Compound	Space group	Functional	Remark	Enthalpy of formation [eV/atom]
MoMn3Ge4	R3	RPBE	doubtful: it includes the strain energy of another functional's geometry	-0.05
Ti3Ni3GeSi2	P-62m, no. 189	MACE-MPA-0 (machine-learned potential)	-	-0.74